formula  space group  system  functional  mean outward shift of the defect site's first shell of neighbours [Å]  largest shift of a host atom [Å]
cubic ZrAg3S4  P-43m  neutral Ag vacancy (V_Ag), 32-atom host supercell  DFT-r2SCAN  0.192  0.254